First-principles data

Q: What does r2SCAN meta-GGA give for Y4InAlSi4(201) surface (space group P4/m)?
A: The workfunction is 3.79 eV.

Q: What does AMSET without the carriers' screening of phonons (r2SCAN's bands fitted to HSE06's, with spin-orbit coupling) give for CaSnTe2 (space group P4/nmm) (temperature: 300, bands: hse06, carriers: holes, doping: 19)?
A: The p-type carrier mobility at 300 K computed with AMSET is 322 cm² V⁻¹ s⁻¹, the hole mobility μh at 300 K along the second-highest-mobility axis (AMSET) is 481 cm² V⁻¹ s⁻¹, the POP share of the total hole scattering rate at 300 K (pure crystal) is 97 %, the hole POP scattering rate at 300 K (undoped crystal) is 53.3 per ps, the AMSET carrier mobility at a p-type doping level of 10¹⁹ cm⁻³ and T = 300 K is 307 cm² V⁻¹ s⁻¹ and the AMSET electrical conductivity at 300 K for a hole concentration of 10¹⁹ cm⁻³ is 491 S/cm.

Task: estimate the r2SCAN meta-GGA result for calcium peroxide (space group Immm).
Answer: modulus of rigidity (G) 42 GPa and Young's modulus E 111 GPa

Q: What does DD-RSH-CAM with spin-orbit coupling give for KCuMgSiS4 (space group Pc)?
A: The calculated electronic band gap is 4.36 eV.

Q: What does HSE06 hybrid DFT give for BePO2N (space group Cm)?
A: The calculated Eg^dir is 7.52 eV.

Task: estimate the r2SCAN meta-GGA result for trinickel silicide (space group P6_3/mmc).
Answer: bulk modulus B0 240 GPa

Q: What does r2SCAN meta-GGA give for PdSn4(010) surface (space group Ccce)?
A: The surface energy is 0.42 J m-2.

Task: estimate the r2SCAN meta-GGA result for Cs3Cu5O4 (space group C2/m).
Answer: ρ 4.82 g/cm3, energy above the convex hull of competing phases 124 meV per atom and cohesive energy per atom 3.57 eV/atom

Task: estimate the r2SCAN+rVV10 result for alpha-NbO2 (space group I41/a).
Answer: modulus of rigidity (G) 91 GPa and Young's modulus E 242 GPa
As measured, it has a shear modulus of 97.7 GPa (tetragonal, 298 K, Hill average from single-crystal constants, ultrasonic pulse).

Q: What does r2SCAN+U give for CrVF4 (space group C2/m)?
A: The volume per atom is 12.7 Å3/atom.

Task: estimate the r2SCAN meta-GGA result for β-SrSi2 (space group I41/amd).
Answer: ρ 3.50 g/cm3, energy above the convex hull of competing phases 11 meV per atom, cohesive energy per atom 4.12 eV/atom and electronic DOS g(EF) 0.28 per eV per atom
In experiments on SrSi2 (I41/amd), the density is 3.51 g/cm³ (α-ThSi2 type, high-pressure high-temperature synthesised form, X-ray diffraction).

Q: What does r2SCAN+U give for Ca2Cu3O4Cl2 (space group I4/mmm)?
A: The bulk modulus B0 is 73 GPa.

Task: estimate the r2SCAN meta-GGA result for In3SnO6 (space group Ibca).
Answer: 633 nm reflectivity contrast between light polarizations 1 points, imaginary part of the interband dielectric function averaged over 800–2500 nm 4.5, volume-normalized absorption cross-section of a small spherical particle in water, averaged over λ = 700–1350 nm 36.3 μm² per μm³ and volume-normalized absorption cross-section of a small spherical particle in water, averaged over λ = 400–700 nm 3.8 μm² per μm³

Task: estimate the r2SCAN meta-GGA result for CuBS2 (space group Pca2_1).
Answer: ΔEf -0.44 eV/atom

Q: What does r2SCAN meta-GGA give for Mo3Re (space group Pm-3n)?
A: The ΔEf is 0.00 eV/atom.

Task: estimate the r2SCAN's bands fitted to HSE06's (with spin-orbit coupling) result for CdZnSb2 (space group P2_1/c).
Answer: energy gap Eg of the band structure used, at the HSE06+SOC level 0.36 eV

Task: estimate the r2SCAN+rVV10 result for Cs4HgCdSn2(110) surface (space group C2/m).
Answer: surface energy 0.30 J m-2

Task: estimate the r2SCAN meta-GGA result for LiHf3B8(0001) surface (space group P6/mmm).
Answer: surface energy 0.81 J m-2

Q: What does r2SCAN meta-GGA give for sulvanite-type copper tantalum selenide?
A: The high-frequency dielectric constant ε∞ (r2SCAN) is 6.80.

Q: What does HSE06 hybrid DFT give for ScGaO3 (space group P6_3/mmc)?
A: The calculated electronic band gap is 4.70 eV.

Q: What does DFT (PBEsol) give for Sc2VMoC4 (space group R-3m)?
A: The ω_log is 28.0 meV, the λL (clean limit) is 88 nm, the coherence length ξ of the defect-free superconductor is 309 nm, the superconducting gap variation over the Fermi surface is 171 % and the product λ⟨ω²⟩ of EPC constant and mean square phonon frequency is 936 meV².

Q: What does isotropic Eliashberg theory in r2SCAN give for Be5Al3B4 (space group P-43m) (spin-orbit: if heavy)?
A: The Tc from the isotropic Eliashberg equations using r2SCAN with any SOC correction applied is 0.0 K.

Task: estimate the r2SCAN+U result for Mg2FeAl3O8 (space group Imm2).
Answer: modulus of rigidity (G) 111 GPa and Young's modulus E 282 GPa

Task: estimate the r2SCAN meta-GGA result for Au2In3Sn (space group P-4m2).
Answer: current spin polarization P (majority minus minority) 0.00 %, smallest principal plasma frequency 6.08 eV, ħω_p (largest principal component) 6.31 eV, resistivity–mean free path product 14.1 10⁻¹⁶ Ω m², resistivity–mean free path product along the most favorable axis 13.8 10⁻¹⁶ Ω m² and product of bulk resistivity and mean free path along the least favourable axis 14.6 10⁻¹⁶ Ω m²